## YRuB₂(001) in Pnma, no. 62, Ru-terminated, with Y beneath
DFT (r2SCAN) results
work function Φ: 3.03 eV

## h-BN, (B_N–V_N) defect complex
DFT (r2SCAN) results
binding energy E_b ((B_N–V_N)⁺ from B_N⁰ + V_N⁺, positive = bound): 0.82 eV
binding energy E_b ((B_N–V_N)⁰ from B_N⁰ + V_N⁰, positive = bound): 2.00 eV

## As₂Se₃(101) in Pnma, no. 62, Se-terminated, with Se beneath, from the bulk band edges
r2SCAN+rVV10 results
ionization energy: 5.71 eV

## CuMg₂AlSe₄ in I4̄2m, no. 121, Li_Mg center
r2SCAN with HSE06 band edges results
ε(0/−) − E_v: 0.89 eV
E_c − ε(0/−): 1.82 eV

## TiS₃ in P2₁/m, no. 11, O_S center, Wyckoff site 2e at 0.74, 0.25, 0.45, growth conditions giving the lowest defect formation energy
r2SCAN+rVV10 with HSE06 band edges results
ΔH_f (E_F = E_VBM + E_g/2): 1.28 eV

## wurtzite BeO, F_O center
PBE0 results
remark: some electrons of F_O(-3) may be the host's own
ε(−/3−) − E_v: 9.30 eV

## SrP₂ in P2₁/c, no. 14, Hᵢ center
r2SCAN with HSE06 band edges results
ε(+/−) − E_v: 0.91 eV
E_c − ε(+/−): 0.54 eV

## OsBr₄(010) in Pbca, no. 61, terminated by half a layer of Br, with half a layer of Br and Os beneath, from the bulk band edges
r2SCAN+rVV10 results
ionization energy: 6.04 eV